First-principles data

- Cu2InAlO4 in C2/m, No. 12, copper-site palladium, 12.5% Pd doping: PBEsol+U calculated widest gap near the Fermi level 0.218 eV, calculated gap between filled and empty levels 0.113 eV
- Cd2STe in P-4m2, No. 115, tellurium-site phosphorus, 1 in every 8 substituted: PW91 calculated widest gap near the Fermi level 0.462 eV, calculated gap between filled and empty levels 0.000 eV
- zinc telluride in Imm2, No. 44, neutral zinc vacancy defect, -3% biaxial strain in the (110) plane, 32-atom supercell: BLYP calculated widest gap near the Fermi level 1.116 eV, calculated gap between filled and empty levels 0.000 eV [experiment: undoped ZnTe (F-43m): band gap = 2.3 eV (300 K)]
- GeSi7 in C2/m, No. 12, neutral germanium vacancy defect, cell size N_atoms = 32: GFN1-xTB (tight binding) (remark: doubtful: the cell, or its vacuum, may be too small for this result) calculated widest gap near the Fermi level 0.375 eV, calculated gap between filled and empty levels 0.375 eV
- tin diselenide, two-dimensional structure: HSE06 calculated widest gap near the Fermi level 1.488 eV, calculated gap between filled and empty levels 1.488 eV
- Sc3InAlN5 in I4mm, No. 107: SCAN calculated widest gap near the Fermi level 0.755 eV, calculated gap between filled and empty levels 0.755 eV
- Zn4Si3GeN8 in P1, No. 1: HSE06@PBE calculated widest gap near the Fermi level 4.590 eV, calculated gap between filled and empty levels 4.590 eV
- YLuTa2O8 in P2, No. 3: optB88-vdW calculated widest gap near the Fermi level 4.033 eV, calculated gap between filled and empty levels 4.033 eV